Computed values

## diamond-cubic Ge [Fd-3m], vacancy of Ge next to interstitial H, at the measured lattice, charge -2, spin 1/2, about Cs symmetry, nucleus: Ge with 4 Ge at 2.45 to 2.49 Å, 4.31 Å from the atom with the most spin, mean of 2 alike
DD-PBE0 on HSE06 geometries results
remark: probably depends on the cell's size; sensitive to the k-mesh; the isotropic part lacks core polarization
isotropic component of the germanium-73 hyperfine tensor: -7.33 MHz
b(⁷³Ge) (hyperfine tensor with A∥ = a + 2b): -1.95 MHz

## boron interstitial at the coincident-site interface joining Al₃Sc(111) to the N-terminated WC-type TaN(0001) face, area per solute 0.87 nm², supercell with 1:4 surface cells, rotation angle 0°, in-plane strains in TaN of -1.6% and -1.6%
RPBE results
remark: not checked against measurements; an idealized interface, with no sites tried inside the TaN
most negative segregation energy from an interstitial site in bulk Al₃Sc (negative if segregation is favoured): -0.03 eV

## rock salt Al0.75Sc0.25N with Be on 2.08% of the cation sites and O on 2.08% of the anion sites, stress-free, one quasi-random Al35Sc12BeN47O cell
DFT-LDA results
remark: the same calculation in r2SCAN+rVV10 missed its lab check
ΔE relative to wurtzite: 62.1 meV per formula unit

## short-circuited RuO₂(100)/Hf₀.₅Zr₀.₅O₂(001)/RuO₂(100) capacitor with a polar Pca2_1 film and O-terminated electrodes, 10 cation planes thick, ordered alloy, rutile RuO2 strained to fit the film, abrupt single-domain model, polarization counted from cubic fluorite
r2SCAN+rVV10 results
remark: the same calculation in HSE06 missed its lab check; sensitive to spin
electron Schottky barrier height with polarization pointing away from the interface: 3.59 eV
electron SBH at the interface on the head side of the polarization vector: 1.96 eV
Φ_p (P pointing away from the interface): 1.00 eV
φ_Bp at the interface where P points from the film into the electrode: 2.62 eV

## hexagonal Ru (elemental ruthenium) [P6₃/mmc, No. 194], under (112̄2)[1̄1̄23] shear, all other stress components relaxed
DFT (PBEsol) results
remark: not checked against measurements; in r2SCAN an instability sets in before the peak
engineering shear strain γ_m corresponding to the stress maximum: 15.2 %

## polar Pca2₁ HfO₂ with cation-site fractions of 6.25% La and 3.12% W, σ = 0, Hf₂₉La₂WO₆₄ SQS (one configuration), monodomain, direction 1 = longest axis, direction 3 = +P defined from the fluorite structure
DFT (PBEsol) results
remark: not checked against measurements
33 component of the piezoelectric stress tensor e: -1.52 C/m²
31 component of the piezoelectric stress tensor e: -1.92 C/m²
32 component of the piezoelectric stress tensor e: -1.47 C/m²
15 component of the piezoelectric stress tensor e: -0.26 C/m²
24 component of the piezoelectric stress tensor e: 0.66 C/m²

## cubic MgO (magnesium monoxide) [Fm3̄m, No. 225], C at the O position, spin state with total moment 1 μB for defect charge -1 and 0 μB for defect charge -2
r2SCAN meta-GGA results
remark: such values missed their lab check
structural relaxation energy of the q = -1 state from the atomic positions of the q = -2 state: 1.12 eV
Huang–Rhys factor in charge state -1, starting from the geometry of charge state -2: 16
effective vibrational energy ħΩ of the charge -1 state along the -1/-2 configuration coordinate: 64 meV
structural relaxation energy of the q = -2 state from the atomic positions of the q = -1 state: 1.12 eV
Huang–Rhys factor in charge state -2, starting from the geometry of charge state -1: 15
effective vibrational energy ħΩ of the charge -2 state along the -1/-2 configuration coordinate: 65 meV

## the reaction MoO2Cl2* → MoO2Cl* + Cl* on Si-terminated Mo3Si(110) precovered with 7.4 CH3 per nm², 1.35 nm² cell
rev-vdW-DF2 results
remark: this method missed its lab check on clean surfaces' barriers; the layer has a lower arrangement that the search missed; the saddle has no imaginary mode on a rigid slab; the surface itself rearranges; the layer rearranges into a higher form than its reference, and a lower one may exist
transition-state energy relative to the gas-phase reactant: -0.48 eV
difference in gas-referenced transition-state energy between the covered and clean surfaces (covered − clean): 2.19 eV

## amorphous multicomponent oxide with In, Ga and Zn cations in a mole ratio of 1:1:2, Ga atom (with a share of the trapped electrons; neighbours O at 1.87, 1.91 and 1.94 Å; nearest metal Zn at 2.46 Å; 1.51 Å from the defect) at an O vacancy with one H 2.1 Å away (charge -1; as H on metal; the missing O was bonded to 1 Ga and 3 Zn; the metals nearest to the vacant site are Ga at 1.5 Å, Zn at 1.7 Å, Zn at 1.8 Å, Zn at 2.0 Å and Zn at 3.3 Å)
LAK ΔSCF on r2SCAN geometries results
remark: not checked against measurements; a learned potential made the glass; it may ionize in a larger cell; metals trap two of the electrons, and in HSE06 such forms are almost never as stable as charge +1; without the cell's charged background, about 0.2 eV higher per unit of positive charge
XPS chemical shift ΔE_b of the Ga 2p level relative to its mean in the defect-free film: -0.66 eV

## the gas-phase protolysis Ga(C2H5)(NH2)2 + NH3 → Ga(NH2)3 + C2H6
ωB97M-V//ωB97X-D3(BJ) results
κ_Eckart (highest TS, 100 °C): 9.4
κ_Eckart (highest TS, 200 °C): 3.3
κ_Eckart (highest TS, 300 °C): 2.1
κ_Eckart (highest TS, 400 °C): 1.7

## a-Al₂O₃/a-In₃GaZn₂O₈ stack, O atom (bonded to 2 Ga at 1.89 Å and 1 In at 2.15 Å; 4.5 Å from the defect's centre; 1.1 Å into the amorphous In3GaZn2O8 from the interface) at an O vacancy (charge +2; 1.1 Å into the amorphous In3GaZn2O8 from the interface) in a stack
HSE06 ΔSCF results
remark: atoms' shifts narrowly missed their lab check; one small model of the interface; includes a wider rearrangement of the stack; not converged with the cell's size
oxygen 1s binding energy minus its average over the interior of the amorphous In₃GaZn₂O₈ lacking the defect: 1.06 eV

## one niobium atom on an unsupported InSe monolayer with one selenium vacancy on the upper side, adatom binding site reached from the lower side
r2SCAN+rVV10 results
remark: this method missed its lab check
signed height from the midplane of the layer, positive above: -4.03 angstrom

## Si vacancy with 4 N in place of 4 C beside it near the interface of SiO2 on the polar faces of 4H-SiC, depth 3.2 Å in the 4H-SiC, SiO₂ on Si-face (0001), interface 1
HSE06 hybrid DFT results
remark: one site in one model; the defect moves or rebonds away from this site; not checked against measurements
passivation reaction energy (negative if exothermic) exchanging atoms with N2 molecules and graphite (Fermi level at mid-gap of 4H-SiC): -12.13 eV

## Cl-Si(100)(2×1) with one Si-Cl bond on each dimer atom, recoil ejection of Si from the surface, kick along the outward normal to Si, 4 Si-Si bonds to the surface, 3.15 Å below the highest atom, 1.18 nm² cell at 0 K
RPBE on r2SCAN geometries results
remark: the same calculation in r2SCAN missed its lab check on differences between elements' cohesive energies
rigid dissociation energy for loss of neutral Si (no atoms relaxed): 8.11 eV

## the aqueous cleavage of the In-As bond of In(OH)2(H2O)-AsH2 (a cluster model of InAs) by water, 2 further explicit waters, in pure water, hydrolysis
PBE0-D3(BJ)/SMD//B3LYP-D4 results
remark: this method missed its lab check; the change with temperature is unreliable; the metal has fewer neighbors than in many solids, so may react far more easily than its film; the metal may hold too few waters; ωB97M-V's barriers on metals are below measured ones
log10 of the per-bond transition state theory rate in s⁻¹ at 80 °C in pure H2O: -1.6
log10 of the per-bond transition state theory rate in s⁻¹ at 160 °C in pure H2O: -0.4

## 4H-carborundum, Be at the C position, 4H polytype, charge +1, spin 3/2, on the quasi-cubic site of C, about C3v symmetry, nucleus: Si with 3 C at 1.87 Å and 1 Be at 2.10 Å, 2.1 Å from the atom with the most spin, mean of 3 alike
HSE06 hybrid DFT results
remark: this charge is never the stable one
Voronoi atomic spin population ρ: 0.217 electrons
site-projected net spin of s character (PAW sphere): 0.012 electrons
net p-electron spin within the atom's projector augmented-wave sphere: 0.101 electrons
d-orbital spin population in the atom's PAW sphere: 0.022 electrons

## (101̄4) facet of CoCl₂, reaction Co* + 2 Cl* + 2 HNMe2(g) → Co vacancy + Co(NMe2)2(g) + 2 HCl(g) at a top Co atom (originally bonded to 5 Cl), periodic surface cell, 1.49 nm² in area
r2SCAN+rVV10 results
remark: this method missed its lab check on which materials etch
overall reaction energy, normalised to the number of atoms removed: 4.88 eV

## wurtzite aluminium nitride [P6₃mc, No. 186], Sn at the Al position, charge 0, spin 1/2, about Cs symmetry, nucleus: Al with 4 N at 1.89 to 1.90 Å, 5.22 Å from the atom with the most spin
HSE06 hybrid DFT results
remark: this charge is never the stable one; rough, as it's sensitive to the k-mesh; the isotropic part lacks core polarization
smallest-magnitude principal value of the ²⁷Al hyperfine tensor: 9.49 MHz
aluminum-27 A-tensor principal value ranked second by magnitude: 9.72 MHz
aluminum-27 A-tensor principal value with the largest magnitude: 10.6 MHz

## the gas-phase dissociative ionization e⁻ + Cr(CO)4(PF3) → Cr(CO)4 + PF3⁺ + 2 e⁻
r2SCAN-D4//ωB97X-D3(BJ) results
remark: not checked against measurements
thermochemical onset at 0 K: 12.67 eV

## rutile tin(IV) oxide [P4₂/mnm, No. 136], O vacancy defect, spin state with total moment 1 μB for defect charge +1 and 0 μB for defect charge 0
r2SCAN meta-GGA results
remark: this method missed its lab check
transition level ε(+1/0) measured from the VBM: 1.53 eV
transition level ε(+1/0) measured down from the CBM: 0.25 eV

## the reaction Hf(CH3)2Cp2* → Hf(CH3)2(Cp)* + (Cp)* on Si-terminated HfSi(210) (axes b < c < a)
rev-vdW-DF2 results
remark: this method missed its lab check; DFT didn't follow the whole path
transition-state energy relative to the adsorbed reactant: 1.18 eV
transition-state energy relative to the gas-phase reactant: -0.10 eV

## OH-terminated amorphous SiO₂ (4.1 OH nm⁻²), band of the bend of OH bonded to Si (mixed with the motion of the slab's own bonds; the higher in wavenumber of 2 such; one mode per cell) at the reacting site before the step O-H* + SiCl4 → O-SiCl3* + HCl, computational cell 1.5 nm² in area
DFT (PBEsol) results
remark: not checked against measurements; one small patch, and a learned potential made the glass; less sure, as it couples to atoms that were held; rough, from few k-points
in-plane IR intensity per cell (x + y): 280 km/mol

## amorphous In₂O₃ (a-In₂O₃), In atom (bonded to 6 O; 3.73 Å from the defect) at an O vacancy (charge +2; the missing O was bonded to 3 In; nearest metals In at 2.0 Å, In at 2.1 Å, In at 2.2 Å, In at 3.4 Å and In at 3.6 Å)
r2SCAN meta-GGA results
remark: not checked against measurements; a learned potential made the glass; without the cell's charged background, about 0.2 eV higher per unit of positive charge; with the core hole its sign may differ
In 1s binding energy shift in the initial-state approximation, relative to the In mean in the pristine film: 0.13 eV
ΔE_B(In 1s, initial state) with respect to the same site in the defect-free cell: 0.04 eV

## cubic OsSi (osmium monosilicide) [Pm3̄m, No. 221], free-standing (110) nanofilm (thickness 2.91 nm), conduction along [001] at 300 K, 14 atomic planes thick
r2SCAN meta-GGA results
remark: not checked against measurements
width-normalized ballistic conductance: 19.5 G₀/nm
Sharvin conductance per unit cross section G_Sh/A: 0.519 ×10¹⁵ S/m²
specific ballistic conductance (G/A) divided by its bulk value: 1.20
conductivity relative to bulk at the same constant relaxation time: 0.861